formula	space group	case	theory	result
LaPd4Ag2	I4/mmm	point defect Au_Ag, 1 in 8	OFR2	density of states within about 0.4 eV of the Fermi level 0.404 states/eV per atom
NbRu2Fe	Fm-3m	neutral point defect Vac_Ru, 32-atom cell	LDA	density of states within about 0.4 eV of the Fermi level 0.884 states/eV per atom; spin polarisation near the Fermi level -22.54 %; net spin moment of the cell 34.21 μB; largest spin moment on one atom 3.089 μB
Ta2NbCN2	P3m1	-	r2SCAN	density of states within about 0.4 eV of the Fermi level 0.405 states/eV per atom
NbRh	P4/mmm	point defect Pb_Nb, 1 in 16	PBEsol	density of states within about 0.4 eV of the Fermi level 0.800 states/eV per atom
SrPdRhGe2	P4/nmm	neutral point defect Ge_Pd, 30-atom cell	r2SCAN	density of states within about 0.4 eV of the Fermi level 0.357 states/eV per atom
In4SbTe3	I4/mmm	point defect Br_Te (site 2 of 2), 1 in 12	HSE06	density of states within about 0.4 eV of the Fermi level 0.318 states/eV per atom
ScRhAu2	P4/mmm	-	r2SCAN	density of states within about 0.4 eV of the Fermi level 0.166 states/eV per atom
NbMo4	I4/m	Zr substituting for Nb, 1 in 5	MS0	density of states within about 0.4 eV of the Fermi level 0.523 states/eV per atom
LaY2InO	P4/mmm	neutral O vacancy, 30-atom cell	TM	density of states within about 0.4 eV of the Fermi level 0.704 states/eV per atom
MgPt2Al2	Pmmn	-	r2SCAN	density of states within about 0.4 eV of the Fermi level 0.385 states/eV per atom
Nb2WMo	P4/mmm	neutral point defect W_Mo, 32-atom cell	r²SCAN+SOC	density of states within about 0.4 eV of the Fermi level 0.653 states/eV per atom
Sr2ZrTaO6	P-1	-	LDA	density of states within about 0.4 eV of the Fermi level 0.221 states/eV per atom